Within PBE, Ni4CdZnO8 [I-4m2, No. 119] (remark: doubtful: the cell and its end members may not have kept one structure) is found to have an energy of mixing from CdNi2O4 and ZnNi2O4 in the I41/amd structure of 12.38 meV/atom.